DFT results

[DFT (PBEsol)] In2AlSb2As (P3m1), (11-20) surface plane, 4.4 Å thin film: electron affinity = 3.72 eV
[DFT (PBE)] CdZnTe2 (P-4m2): unit-cell edge length a = 4.509 Å, length of lattice vector c = 6.444 Å, theoretical density = 5.488 g/cm³, average distance from each atom to its closest neighbor = 2.736 Å, average bond length from Te to its 4 closest atoms = 2.773 Å
[DFT (PBE)] polar orthorhombic ZrO2, (100) surface plane, 10.6 Å thin film: average distance from each atom to its closest neighbor = 2.024 Å, film thickness t from the outermost nuclear positions = 10.27 Å, smallest interatomic separation = 1.984 Å
[SCAN] In2GaAlN4 (R3m): calculated bandgap = 0.63 eV
[DFT-LDA] CsCl-type VMn, neutral antisite vanadium on the manganese sublattice, 32 atoms/cell: average outward breathing displacement of the defect's nearest neighbours = 0.017 Å, maximum change in position of a host atom = 0.017 Å
[DFT (PBEsol)] Ge2BiSbTe5 (Cm), Cd_Sb, 1/4 substitution: unit-cell edge length a = 13.41 Å, unit-cell edge length b = 6.044 Å, length of lattice vector c = 9.449 Å, average of the 6 shortest interatomic distances from the doping site = 3.010 Å, relative change in mean atomic volume = -0.636 %
[DFT (PBE)] InS, neutral V_S in a sheet, 36 atoms/cell (remark: doubtful): electron affinity = 4.83 eV
[r2SCAN+D4] vacancy-ordered double perovskite Cs2TeCl6 (Fm-3m), Bi_Te, 1/4 substitution: ΔE_sub = -0.63 eV
[r2SCAN+rVV10] half-Heusler ScNiSb (F-43m), neutral Sc_i, 24 atoms per supercell, pure elements as reference (remark: doubtful: it includes the strain energy of another functional's geometry): formation energy E_f = 2.63 eV
[r2SCAN meta-GGA] Nb3Ga2 (P4/mbm), Sc_Nb (4-fold site), 1/18 substitution: unit-cell edge length a = 6.926 Å, length of lattice vector c = 3.510 Å, average of the 4 shortest interatomic distances from the doping site = 2.729 Å, relative change in mean atomic volume = 0.817 %
[revPBE+D3] SnGe2O6 (C2/c), Ga_Sn, 1/4 substitution (remark: doubtful: it includes the strain energy of another functional's geometry): ΔE_sub = 1.06 eV
[MACE-MPA-0 (machine-learned potential)] Hg3Mg3Se4S2 (Cm): arithmetic mean of the Voigt and Reuss shear moduli = 15.25 GPa, E_VRH = 41.16 GPa, highest zone-center phonon frequency of the computed cell = 294.9 cm^-1, E_mix (ref. HgMgS2 and HgMgSe2, both P3m1) = 0.559 meV per atom